{"compound": "(100)-oriented TiRuO4 surface", "space_group": "P-421m", "system": "film 7.0 angstroms in thickness", "method": "LDA", "remark": "doubtful: it includes the strain energy of another functional's geometry", "surface energy [J/m2]": 1.7}
{"compound": "MoReS4", "space_group": "Pmma", "system": "2D form, layer count 1", "method": "MACE-MPA-0 (machine-learned potential)", "remark": "doubtful: it includes the strain energy of another functional's geometry", "formation energy [eV/atom]": -0.6}